When a Zr-for-Al substitution in corundum (Al$_2$O$_3$) (charge 0, spin 1/2, about C1 symmetry, nucleus: Al with 6 O at 1.80 to 2.00 Å, 3.25 Å from the atom with the most spin) is calculated with HSE06 hybrid DFT (remark: the isotropic part lacks core polarization), the isotropic ²⁷Al hyperfine coupling a is 16.5 MHz and the axial ²⁷Al hyperfine coupling b (A∥ = a + 2b) is 0.85 MHz.
When a Si dangling bond (backed by three Si, a centre of the Pb family) near the interface of Si$_2$N$_2$O on a Si(001) substrate (0.8 Å into the Si from interface 1, total charge 0, reaction: Si• + H2 → Si-H + H) is calculated with LC-ωPBE + transition-state theory with a kT/h prefactor (remark: one path at one site in one model; the released atom ends up bonded, not free; an end point may not be fully relaxed; the same calculation in HSE06 missed its lab check), the log10 of the zero-point-corrected forward rate per second (at 125 °C) is 3.7 and the log10 of the zero-point-corrected forward rate per second (at 400 °C) is 7.7.
When an O atom (neighbours Zn at 1.97 Å (which has 4 O), Zn at 2.04 Å (3 O), Zn at 2.07 Å (4 O), In at 2.13 Å (5 O); 2.78 Å from the defect) at an O vacancy (charge 0; the missing O was bonded to 1 Ga and 2 Zn; nearest metals Zn at 1.6 Å, Ga at 1.7 Å, Zn at 1.8 Å, Zn at 2.7 Å and Zn at 3.3 Å) in amorphous InGaZnO$_4$ (a-InGaZnO$_4$) is calculated with r²SCAN with a full core hole (remark: such values missed their lab check; a learned potential made the glass), the shift of the onset of the O K-edge absorption (relative to the same atom without the defect) is 0.06 eV and the shift of the centroid of the O K-edge absorption (relative to the same atom without the defect) is -0.07 eV.
We ran r2SCAN meta-GGA on an In atom (bonded to 6 O; 2.87 Å from the defect) at interstitial H (charge +1; as a hydroxyl; nearest metals In at 2.5 Å, In at 2.7 Å, In at 2.8 Å, Zn at 2.8 Å and In at 2.9 Å) in non-crystalline In–Ga–Zn oxide with [In]:[Ga]:[Zn] = 2:1:2 (remark: not checked against measurements; a learned potential made the glass; includes a lasting rearrangement of the glass; without the cell's charged background, about 0.2 eV higher per unit of positive charge; with the core hole its sign may differ) and found that its initial-state In 1s binding-energy shift (relative to its element's mean in the defect-free film) is -0.08 eV and its initial-state In 1s binding-energy shift (relative to the same atom without the defect) is 0.09 eV.
When gaseous InH2(NHMe) (name: dihydrido(methylamido)indium) is calculated with PBE0-D3(BJ)//ωB97X-D3(BJ) (remark: not checked against measurements), the vertical ionization energy is 8.28 eV, the adiabatic ionization energy is 7.72 eV, the adiabatic electron affinity is 0.37 eV and the anion vertical detachment energy is 1.06 eV.
When tetrakis(ethylmethylamido)hafnium adsorbed on a full inhibitor layer of trimethoxy(propyl)silane (bound by Si(nPr)(OMe)3 + H* → SiC5H13O2* + CH4O; 2.5 per nm²), less one molecule per cell, on amorphous HfO2 with 6.7 OH per nm² (1.19 nm² cell, gas at 10 Pa) is calculated with transition-state theory on ωB97M-V//r²SCAN+rVV10 (remark: not checked against measurements; crowded by its periodic images; one patch of a glass that a learned potential made; with estimated vibrations), the log10 of the equilibrium fractional coverage by the intact molecule, ignoring reactions (250 °C) is -6.8.
When gaseous GeCl2(PMe3) (name: dichloro(trimethylphosphine)germanium) is calculated with binary-encounter-Bethe (BEB) theory on Hartree-Fock orbitals with an ωB97M-V threshold (remark: not checked against measurements), the peak total electron-impact ionization cross section is 21.8 Å² and the electron energy at the peak of the ionization cross section is 68 eV.
We ran scalar-relativistic r²SCAN on an isolated neutral F–I atom pair (energy: CM frame, scattering: classical, potential: repulsive part, state: lowest found) (remark: not checked against measurements) and found that its momentum-transfer cross section (at 100 eV) is 3.24 Å², its momentum-transfer cross section (at 300 eV) is 2.00 Å², its momentum-transfer cross section (at 1000 eV) is 0.979 Å² and its momentum-transfer cross section (at 3000 eV) is 0.455 Å².
When the reaction O-H* + Ru(chd)(CO)3 → O-Ru(CO)3(chd·H)* (Ru(chd)(CO)3 = tricarbonyl(1,3-cyclohexadiene)ruthenium) at a full inhibitor layer of (dimethylamino)trimethylsilane (bound by SiMe3(NMe2) + H* → SiC3H9* + C2H7N; 0.7 per nm²) on methylated amorphous SiO2 (a model of SiOCH), with 2.8 Si-CH3 and 1.4 OH per nm² (1.45 nm² cell, gas at 10 Pa) is calculated with transition-state theory on ωB97M-V//r²SCAN+rVV10 (remark: not checked against measurements; from a constrained structure, not a true saddle; one patch of a glass that a learned potential made; the slab may have a lower form; with estimated vibrations), the log10 of the rate constant of the reaction from the adsorbed state in s⁻¹ (250 °C) is -27.4.
We ran transition-state theory on r²SCAN+rVV10 on the reaction Mo(CO)5* + H2 → Mo(CO)4(H2)* + CO on TiN(111), with a full layer of O in the places of the next N, and H on one O in three, carrying the product of Mo(CO)6 → Mo(CO)5* + CO (A = 0.93 nm², P = 10 Pa) (remark: not checked against measurements; the ligand could probably leave far faster unaided; the precursor's own reaction is doubtful; the saddle may be that of another motion) and found that its log10 of the prefactor of the reaction from the adsorbed state in s⁻¹ (250 °C) is 14.2 and its log10 of the rate constant of the reaction from the adsorbed state in s⁻¹ (250 °C) is 2.8.
When gaseous CrBr2⁺ (quartet, cation of: chromium dibromide) is calculated with PBE0-D3(BJ)//ωB97X-D3(BJ), the electronic energy of the sextet relative to the quartet is 0.30 eV.
We ran transition-state theory on r²SCAN-D4//PBE0-D3(BJ) on the gas-phase reaction TaCl5 + H2 → TaHCl4 + HCl (remark: not checked against measurements; the saddle lies below the separated products) and found that its log10 of the rate per molecule in s⁻¹ under 100 Pa of the co-reactant (200 °C) is -8.0, its log10 of the rate per molecule in s⁻¹ under 100 Pa of the co-reactant (300 °C) is -5.9 and its log10 of the rate per molecule in s⁻¹ under 100 Pa of the co-reactant (400 °C) is -4.4.